Calculated properties

When Fe3GaSi2 in P-3m1 is calculated with r²SCAN, the mean atomic volume is 10.6 Å3/atom.